Compound	Case	Method	Remark	²H quadrupolar coupling constant (C_Q) [MHz]	EFG tensor asymmetry
reduced-density amorphous InGaZnO₄ (ρ = 5.53 g cm⁻³)	H atom (neighbours Zn at 1.60 Å (which has 3 O), Zn at 2.04 Å (5 O); nearest O at 2.55 and 2.73 Å) at interstitial H (charge -1; as H on metal; nearest metals Zn at 1.6 Å, Zn at 2.0 Å, Zn at 2.6 Å, Ga at 3.1 Å and Ga at 3.2 Å)	DFT-r2SCAN	such values missed their lab check, which had only other elements; a learned potential made the glass; usually not the lowest form at this charge	0.055	0.28